Crystal, Case, Method, Remark, E(solute at its as-cleaved free-surface site) − E(solute on a substitutional site in bulk Ag) [eV]
Te solute at the Σ9(221)[1-10] STGB in fcc Ag, 0.76 nm² per solute atom, DFT-r2SCAN, not checked against measurements, -1.63